Simulation summary

## thermal-mode ALD of CoSi2, step 1 CoH(PF3)4, step 2 SiH2I2, on the Si-terminated CoSi2(111) growth surface, doses: 10 Pa for 2 s then 100 Pa for 10 s, with 5 s purges
a mean-field microkinetic model on r2SCAN+rVV10//rev-vdW-DF2 (worse than guessing on published processes) results
remark: this model missed its lab check; growth from the precursor alone may be false; no growth of CoSi2; that may be false, as this functional puts deposition too far uphill; not yet steady
net growth per cycle (GPC) of Co at 400 °C: 0.00 atoms/nm²
net growth per cycle (GPC) of Si at 400 °C: 0.0097 atoms/nm²